Computed values

SevenNet-0 (machine-learned potential) gives KV₂Br₃Cl₃ [No. 8] a G_H of 5.48 GPa, a Hill-averaged Young's modulus of 14.71 GPa, a Γ-point frequency of the computational cell's topmost phonon branch of 259.4 cm^-1, a KV₂Cl₆–KV₂Br₆ mixing energy (P3̄1m endmembers as reference) of -0.492 meV per atom, an isotropic Poisson ratio (VRH) of 0.342 and an isotropic aggregate V_P of 2.760 km s⁻¹.